Within DFT-PBEsol, RbKAl2F8 [Cmmm] is found to have an average distance between Rb and its 8 nearest neighbours of 2.876 angstrom.